r2SCAN+rVV10 gives tetragonal NaRhBi [I4/mmm] a shear modulus of 18 GPa and a Young's modulus (Y) of 48 GPa.
band alignment in G0W0 (on r2SCAN's bands) gives trigonal PbSn3O8 (0001) [P-3m1] an IP (G0W0, most stable surface) of 9.54 eV and an EA (G0W0) of 6.39 eV.